Computed values

bare a-InGaZnO4, surface Zn atom (bonded to 3 O, and to N of the adsorbate; 1.7 Å below the adsorbate-free surface's top heavy atom) beside intact adsorbed aniline, adsorbed at an areal density of 0.86/nm² by HSE06 ΔSCF on r2SCAN+rVV10 geometries (remark: its lab check passed, but had no case like this; one small patch, and a learned potential made the glass) => core-level Zn 2p3/2 binding-energy shift (relative to the substrate's own line) 0.27 eV
hydroxyl-terminated wurtzite ZnO(0001) with bridging OH at a surface density of 5.6 nm⁻², Zn atom (in C2H5O3Zn; bonded to C, and to 2 O of the surface) of the adsorbed product of the step O-ZnEt* + O3 → O-Zn(CH2CH2-OOOH)* (earlier: ZnEt2 binds at O-H and loses Et as C2H6), adsorbed at an areal density of 0.92/nm² by HSE06 ΔSCF on r2SCAN+rVV10 geometries (remark: its lab check passed, but had no case like this; the slab has an unscreened polarization field; the slab's own field lowers the top's lines by roughly 0.2 eV against the substrate's; the product may have lower forms) => core-level Zn 2p3/2 binding-energy shift (relative to the substrate's own line) 0.86 eV